Relaxed structures from a DFT study of a Ga vacancy near the interface of Si3N4 on the polar faces of Al0.25Ga0.75N

They can include metastable forms and reference structures, such as a clean host or a free molecule. Learned potentials proposed many of the starting structures, and made any amorphous part.

A periodic cell (Al40Ga109H42N292Si100, charge +2, net moment 1 μB), relaxed in HSE06:
583
Lattice="11.0371 11.4701 0 -11.9201 11.4701 0 -0.3003 -0.2072 23.7841" pbc="T T T"
H -4.202 10.319 0.02
H 7.298 10.316 0.027
N 0.038 6.626 0.534
N -1.727 12.67 0.471
N 9.754 12.665 0.484
N -0.394 18.092 0.518
N -2.306 4.405 0.679
N -2.748 15.88 0.681
N 0.749 3.515 0.842
N 2.122 8.894 0.843
N -0.92 9.677 0.822
N -7.181 11.072 0.776
N 4.302 11.074 0.767
N -4.934 13.451 0.818
N 6.549 13.451 0.806
N -8.091 14.176 0.843
N 3.39 14.181 0.826
N 0.313 14.986 0.828
N -5.825 16.496 0.778
N 5.647 16.496 0.76
N -1.365 21.145 0.834
N -3.178 7.371 0.917
N -6.242 8.044 0.915
N 5.245 8.041 0.924
N -3.618 18.843 0.918
N 1.668 20.371 0.868
N 3.1 5.799 0.981
N -4.015 10.42 1.006
N 7.466 10.42 1.016
N -10.293 11.87 1.008
N 1.192 11.88 0.953
N 2.66 17.271 0.955
Ga -3.176 13.967 1.237
Ga 8.301 13.965 1.239
Ga -1.342 7.854 1.327
Al -2.232 10.967 1.31
Al 9.247 10.963 1.323
Al -0.038 13.144 1.347
Ga -1.767 19.305 1.295
Al 0.398 1.674 1.367
Ga -0.528 4.869 1.391
Ga -3.647 5.572 1.435
Ga 1.784 7.046 1.371
Al 0.834 10.184 1.414
Ga -5.388 11.741 1.422
Ga 6.087 11.746 1.414
Ga -8.561 12.355 1.447
Ga 2.917 12.363 1.425
Ga -6.236 14.663 1.404
Ga 5.241 14.663 1.389
Ga -0.961 16.335 1.387
Al 4.321 17.737 1.446
Ga 1.348 18.512 1.376
Ga 2.574 4.086 1.459
Al 4.765 6.266 1.455
Ga -4.496 8.629 1.54
Ga 6.987 8.631 1.547
Ga -7.587 9.325 1.5
Ga 3.896 9.329 1.49
Ga 2.137 15.561 1.45
Ga -4.08 17.048 1.45
Al 0.377 21.643 1.455
N -2.258 10.933 3.231
N -1.786 19.261 3.249
N 0.346 1.746 3.29
N -0.514 4.838 3.308
N -1.379 7.835 3.29
N 0.857 10.066 3.323
N 9.219 10.913 3.257
N -0.088 13.214 3.264
N -3.132 13.987 3.253
N 8.349 13.973 3.259
N -0.951 16.296 3.292
N 2.57 4.045 3.41
N -3.649 5.542 3.362
N -6.646 6.327 3.368
N 4.83 6.329 3.381
N 1.731 7.105 3.372
N -7.598 9.319 3.43
N 3.896 9.319 3.42
N -5.404 11.674 3.374
N 6.073 11.678 3.368
N -8.448 12.414 3.406
N 3.046 12.422 3.376
N -6.26 14.802 3.373
N 5.216 14.792 3.352
N 2.134 15.518 3.4
N -4.076 17.048 3.398
N 1.303 18.574 3.361
N 0.364 21.517 3.387
N -4.536 8.611 3.45
N 6.958 8.613 3.468
Ga -2.276 4.281 3.941
Al 3.04 5.823 3.906
Ga -0.937 9.642 3.921
Ga -10.261 11.892 3.921
Ga 1.24 11.908 3.901
Ga -1.825 12.708 3.93
Ga 9.647 12.697 3.941
Ga -4.922 13.482 3.916
Ga 6.547 13.487 3.916
Ga -2.699 15.755 3.934
Al 2.607 17.292 3.911
Ga -3.527 18.853 3.941
Ga -1.435 21.027 3.919
Ga 0.798 3.513 3.963
Ga -0.037 6.602 3.986
Ga -3.151 7.338 3.969
Al -6.268 8.075 4.009
Al 5.214 8.078 4.001
Al 2.134 8.847 3.987
Ga -4.03 10.432 3.961
Ga 7.433 10.449 3.962
Ga -7.141 11.135 4.034
Ga 4.332 11.145 4.026
Ga -8.022 14.219 3.986
Ga 3.459 14.221 3.978
Ga 0.363 14.978 3.956
Al -5.818 16.54 3.975
Al 5.65 16.525 3.964
Ga -0.451 18.042 4.047
Al 1.682 20.301 4
N 3.01 5.832 5.846
N 2.613 17.293 5.843
N 0.774 3.516 5.926
N -2.219 4.286 5.897
N -5.352 5.039 5.853
N -0.03 6.545 5.94
N -3.144 7.356 5.909
N -6.291 8.131 5.893
N 5.196 8.133 5.889
N 2.162 8.838 5.892
N -0.949 9.643 5.876
N -4.063 10.454 5.916
N 7.375 10.501 5.928
N -10.297 11.835 5.917
N 1.251 11.905 5.881
N -1.832 12.691 5.888
N 9.646 12.659 5.908
N -4.933 13.431 5.896
N 6.538 13.438 5.898
N -8.028 14.205 5.934
N 3.458 14.21 5.925
N 0.348 14.952 5.915
N -2.652 15.78 5.895
N -5.752 16.564 5.869
N -0.34 17.89 5.914
N -3.4 19.086 5.93
N 1.697 20.3 5.911
N -1.673 20.85 5.947
N -7.122 11.12 5.989
N 4.353 11.131 5.984
Al 1.28 18.509 6.443
Ga -2.729 2.499 6.499
Ga 2.568 4.041 6.514
Al -0.492 4.789 6.519
Ga -3.595 5.554 6.488
Ga -6.68 6.315 6.499
Ga 4.777 6.322 6.504
Al 1.722 7.082 6.481
Ga -1.366 7.866 6.525
Ga -4.504 8.644 6.494
Ga 6.929 8.723 6.483
Al -7.597 9.355 6.518
Al 3.875 9.372 6.51
Ga 0.825 10.131 6.537
Ga -2.275 10.909 6.532
Al -5.378 11.681 6.52
Al 6.067 11.718 6.532
Ga -8.492 12.4 6.544
Ga -0.057 13.175 6.538
Ga -3.157 13.969 6.495
Ga -6.238 14.735 6.511
Ga 5.221 14.739 6.522
Ga 2.128 15.515 6.492
Al -0.892 16.264 6.47
Ga -3.955 17.078 6.463
Ga 0.373 1.714 6.557
Ga 9.138 10.919 6.563
Ga 2.995 12.434 6.553
N -2.295 19.717 6.595
Ga 0.308 21.487 6.556
N -2.738 2.515 8.447
N -0.484 4.782 8.417
N -3.645 5.556 8.427
N 1.727 7.088 8.375
N -4.533 8.629 8.442
N 6.896 8.67 8.432
N -7.567 9.328 8.414
N 3.898 9.342 8.403
N -5.384 11.687 8.428
N 6.084 11.697 8.443
N -3.164 13.977 8.444
N -0.924 16.212 8.399
N -4.08 17.03 8.397
N 1.336 18.568 8.364
N 0.407 1.689 8.536
N 2.611 4.003 8.478
N -6.626 6.318 8.468
N 4.83 6.322 8.47
N -1.373 7.906 8.469
N -10.666 10.162 8.532
N 0.837 10.18 8.513
N -2.272 10.911 8.487
N 9.193 10.919 8.522
N -8.493 12.466 8.51
N 2.972 12.471 8.522
N -0.029 13.142 8.519
N -6.287 14.752 8.472
N 5.186 14.761 8.487
N 2.171 15.475 8.473
Ga -2.279 4.326 9.027
Al -5.356 5.033 9.05
Ga -0.041 6.6 9.021
Ga -3.165 7.363 9.01
Al -6.248 8.093 9.024
Al 5.153 8.105 9.026
Ga -2.712 15.761 9.023
Al -5.843 16.482 9.03
Ga -0.222 17.822 9.034
Ga -1.416 1.306 9.12
Ga 0.845 3.521 9.133
Ga 3.011 5.81 9.087
Ga -9.307 8.85 9.13
Ga 2.132 8.852 9.107
Ga -4.052 10.407 9.08
Ga 7.397 10.444 9.125
Ga -7.157 11.131 9.058
Ga 4.291 11.141 9.067
Ga -1.838 12.694 9.1
Ga -4.939 13.463 9.082
Ga 6.524 13.485 9.096
Al -8.02 14.228 9.089
Al 3.459 14.223 9.096
Ga 0.433 14.916 9.125
Ga 2.653 17.256 9.083
Ga -3.922 18.772 9.052
Ga -0.926 9.688 9.186
Al 1.272 11.904 9.164
Al -10.172 11.953 9.155
Ga -1.288 21.564 9.404
N -2.282 4.317 10.949
N -5.349 5.002 10.944
N -0.016 6.639 10.944
N -3.136 7.382 10.919
N -6.267 8.087 10.912
N 5.214 8.091 10.908
N -2.724 15.79 10.937
N -5.779 16.482 10.921
N -0.468 18.132 10.88
N -3.551 18.883 10.866
N 2.969 5.842 11.032
N -4.05 10.415 11.044
N 4.26 11.047 11.006
N -7.211 11.052 10.998
N -1.855 12.766 11.042
N -8.011 14.24 10.989
N 3.459 14.236 10.997
N 2.522 17.314 11.026
N -1.42 1.302 11.059
N 0.822 3.494 11.129
N -9.299 8.817 11.085
N 2.176 8.803 11.073
N 7.426 10.427 11.071
N -10.238 11.915 11.069
N 1.241 11.918 11.085
N -4.881 13.457 11.051
N 6.593 13.458 11.063
N 0.379 14.968 11.117
N -0.924 9.754 11.206
N -1.366 21.273 11.28
Ga -0.51 4.868 11.531
Ga -0.956 16.319 11.524
Al 0.355 1.712 11.649
Al -2.703 2.598 11.585
Ga -3.617 5.627 11.585
Ga -6.688 6.277 11.561
Ga 4.781 6.27 11.556
Ga -1.381 7.898 11.602
Ga -4.491 8.597 11.563
Ga 6.964 8.624 11.578
Al -7.535 9.272 11.606
Al 3.916 9.268 11.609
Ga -5.451 11.641 11.594
Ga 6.001 11.659 11.605
Al -0.093 13.169 11.644
Al -3.134 14.042 11.57
Ga -6.248 14.699 11.628
Ga 5.221 14.707 11.636
Ga -4.053 17.079 11.58
Ga -1.809 19.391 11.588
Al 1.666 7.071 11.677
Ga -8.438 12.444 11.697
Ga 3.022 12.439 11.707
Al 1.247 18.553 11.674
Ga 2.607 4.058 11.785
Ga -2.348 11.024 11.755
Ga 2.169 15.525 11.785
Ga -10.483 10.141 11.929
Ga 0.937 10.112 11.871
Ga 9.084 11.082 11.851
H 0.24 1.463 13.22
H -0.211 12.981 13.22
H -8.276 12.575 13.274
H 3.254 12.592 13.285
N -2.537 2.952 13.386
N 5.022 6.095 13.446
N -4.501 8.28 13.447
N 6.979 8.261 13.434
N -5.824 11.507 13.426
N 5.658 11.511 13.434
N -2.97 14.42 13.371
N -1.112 16.678 13.432
N -0.682 5.2 13.454
N -3.403 5.772 13.497
N -6.472 6.111 13.454
N 1.388 7.155 13.545
N -1.49 7.813 13.492
N 4.057 8.684 13.549
N -3.826 17.244 13.471
N 0.942 18.641 13.529
N -1.931 19.282 13.463
N -7.422 8.695 13.551
N 2.951 4.281 13.656
N -6.345 14.61 13.726
N 5.13 14.616 13.732
N 2.508 15.759 13.653
N -9.902 9.84 13.825
N 1.573 9.832 13.81
N -2.896 11.476 13.8
N 8.583 11.481 13.826
H -0.02 4.535 13.881
Si -2.325 4.574 13.934
H -7.217 9.625 13.949
H -5.376 14.866 13.941
H 6.099 14.873 13.945
Si -2.758 16.035 13.92
H -0.449 16.012 13.866
Si -3.085 7.415 14.01
Si -5.988 7.619 14.044
Si 5.482 7.607 14.042
H 4.262 9.612 13.95
Si -3.525 18.883 14.004
Si -0.218 6.842 14.117
Si -0.656 18.316 14.111
Si -7.371 16.12 14.219
Si 4.108 16.13 14.218
H 0.455 2.645 14.313
Si 2.376 8.345 14.316
H 0.013 14.122 14.3
Si 1.948 19.819 14.318
H -2.157 10.983 14.355
H 9.323 10.998 14.394
Si -4.519 11.195 14.488
Si 6.951 11.213 14.506
Si -6.291 12.831 14.471
Si 5.164 12.838 14.47
Si -3.066 13.198 14.56
Si 8.398 13.222 14.588
N 0.557 3.393 15.005
N 0.113 14.875 14.99
Si 2.176 3.911 15.126
Si -10.58 10.614 15.124
Si 0.898 10.607 15.109
N -4.643 12.867 15.148
Si 1.734 15.381 15.122
N 6.823 12.874 15.163
N -10.388 12.283 15.386
N 1.085 12.28 15.374
N -0.805 10.654 15.527
N -1.247 22.132 15.531
N -2.273 4.316 15.598
N -2.706 15.798 15.582
N 5.689 7.66 15.747
N -3.018 7.859 15.713
N -8.545 14.221 15.704
N 2.93 14.218 15.699
N -3.456 19.333 15.7
N -1.371 1.846 15.77
N -5.792 7.662 15.751
N -4.891 10.186 15.786
N 6.585 10.184 15.786
N -7.252 11.956 15.77
N 4.219 11.951 15.77
N -1.809 13.315 15.755
N -0.39 6.79 15.866
N -7.22 16.313 15.946
N 4.254 16.313 15.946
N -0.835 18.266 15.853
Si -0.855 3.467 16.03
N 2.808 8.048 16.001
N -8.673 8.051 15.999
Si -1.296 14.935 16.018
Si -0.091 0.817 16.147
Si -0.536 12.279 16.136
Si -8.889 12.663 16.148
Si 2.58 12.658 16.141
H -2.448 5.098 16.214
H -2.875 16.58 16.199
N 1.5 16.733 16.244
N 1.944 5.259 16.25
Si -4.445 8.596 16.293
Si 7.032 8.596 16.291
Si -7.108 7.936 16.746
Si 4.371 7.934 16.745
N -10.201 10.019 16.747
N 1.282 10.023 16.743
Si -2.119 19.057 16.747
Si -1.676 7.584 16.75
Si -6.207 10.874 16.781
Si 5.265 10.872 16.783
Si -7.386 14.824 16.847
Si 4.088 14.822 16.843
H -5.499 13.541 16.94
H 5.975 13.541 16.934
Si 0.489 5.756 17.008
Si 0.046 17.225 17.002
Si 3.435 5.401 17.057
Si -0.368 10.2 17.148
Si 2.991 16.873 17.055
Si -0.814 21.674 17.153
Si -8.972 9.166 17.45
Si 2.505 9.164 17.447
N -7.243 9.584 17.369
N 4.239 9.579 17.372
N -0.408 4.219 17.47
N -0.854 15.691 17.459
N -6.232 13.84 17.586
N 5.241 13.838 17.581
H -4.668 6.054 17.696
H -5.112 17.523 17.693
N -1.182 8.916 17.788
N -9.325 12.836 17.79
N 2.144 12.835 17.782
N -1.631 20.389 17.784
N -0.144 0.318 17.863
N -2.078 6.432 17.942
N -0.588 11.786 17.856
N -2.522 17.902 17.934
N 3.604 18.182 17.948
N 4.052 6.709 17.95
N -4.404 8.776 18.006
N 7.08 8.774 18.003
N -5.082 11.598 18.035
N 6.396 11.597 18.031
N 3.493 4.013 18.061
N 3.045 15.483 18.055
H -9.879 12.097 18.196
H 1.588 12.098 18.187
N 0.602 6.751 18.439
N 0.157 18.226 18.428
H -3.186 13.619 18.544
H 8.291 13.621 18.559
Si -3.992 17.466 18.648
Si -3.549 5.997 18.652
Si -4.115 10.367 18.734
Si 7.363 10.368 18.731
Si -9.244 14.208 18.803
Si 2.231 14.205 18.794
Si -1.416 3.896 18.91
Si -1.859 15.364 18.903
N -1.825 2.215 18.979
Si -6.022 12.757 19.017
Si 5.453 12.758 19.012
N -2.267 13.684 18.969
N -3.122 4.434 19.201
Si -0.911 6.517 19.229
N -9.371 8.849 19.181
N 2.108 8.848 19.181
N -3.565 15.904 19.2
Si -1.354 17.988 19.222
Si -1.116 0.689 19.28
Si -1.558 12.158 19.273
N -2.505 10.677 19.35
N 8.974 10.678 19.351
Si -1.374 9.301 19.488
Si -1.818 20.771 19.488
Si -4.98 8.129 19.57
Si 6.499 8.128 19.568
Si 4.271 6.282 19.674
Si 3.829 17.754 19.67
N 1.305 3.033 19.833
Si 1.601 7.268 19.788
N -6.941 11.408 19.815
N 4.537 11.405 19.809
N 0.861 14.503 19.822
Si 1.158 18.738 19.781
N -0.544 4.983 19.934
N -0.985 16.454 19.924
N -8.1 13.767 19.982
N 3.382 13.763 19.967
N -6.501 16.379 20.036
N 4.979 16.38 20.025
N 2.561 5.865 20.126
N -3.983 6.865 20.1
N -6.588 7.93 20.118
N 4.892 7.929 20.118
N 2.118 17.334 20.116
N -4.425 18.333 20.097
N -1.585 7.777 20.17
N -4.841 9.756 20.173
N 6.639 9.755 20.169
N -5.521 13.96 20.231
N 5.958 13.959 20.224
N -2.03 19.247 20.164
Si -4.374 4.059 20.294
Si -4.817 15.532 20.297
N -0.028 9.892 20.436
Si -9.762 10.065 20.423
Si 1.716 10.066 20.42
N -9.782 11.792 20.359
N 1.696 11.792 20.352
N -0.47 21.362 20.433
Si 1.127 4.662 20.472
Si 0.687 16.13 20.462
Si 3.329 12.203 20.65
Si -7.024 14.839 20.623
Si 4.453 14.84 20.609
Si -6.697 9.742 20.655
Si 4.781 9.741 20.651
Si -8.15 12.203 20.658
Si 1.129 1.6 20.91
Si 0.686 13.07 20.902
N -0.49 0.935 21.002
H -0.386 10.703 20.954
N -0.933 12.409 20.995
H -0.828 22.174 20.95
Si -2.789 7.375 21.32
H 0.147 8.22 21.35
Si -3.232 18.843 21.318
H -0.296 19.69 21.34
N 0.694 7.362 21.4
N 0.251 18.831 21.388
N -8.341 9.889 21.519
N 3.138 9.889 21.516
Si -4.218 10.09 21.771
Si 7.259 10.088 21.769
N -4.134 4.325 22.033
N -3.549 11.746 22.016
N 7.933 11.742 22.024
N -4.576 15.799 22.038
N 0.773 4.824 22.187
N -1.936 6.027 22.214
N -3.281 8.741 22.179
N 8.194 8.738 22.178
N 0.333 16.294 22.173
N -2.376 17.499 22.209
N -5.95 10.147 22.259
N 5.529 10.147 22.254
H -4.358 12.301 22.31
H 7.125 12.296 22.324
N -7.856 12.407 22.337
N 3.625 12.41 22.327
N -7.411 15.109 22.281
N 4.064 15.113 22.264
Si -1.669 1.251 22.378
N 1.665 2.289 22.405
N -1.372 3.029 22.389
H -6.022 6.14 22.392
H 5.452 6.137 22.41
Si -2.112 12.725 22.372
N 1.225 13.764 22.39
N -1.817 14.505 22.383
Si -0.171 6.235 22.491
Si -0.607 17.703 22.481
Si -2.524 4.403 22.688
Si -2.965 15.876 22.689
Si -7.431 10.824 22.807
Si 4.048 10.827 22.799
Si -6.157 16.218 22.801
Si 5.317 16.221 22.788
Si 0.365 3.344 22.9
Si -8.5 13.877 22.903
Si 2.978 13.882 22.889
Si -0.073 14.817 22.889
H 1.891 8.674 23.607
H -1.27 9.451 23.584
H 1.424 20.172 23.631
H -1.696 20.941 23.596
H -3.532 7.33 23.692
H -6.515 7.894 23.68
H 4.98 7.884 23.688
H -3.987 18.798 23.693
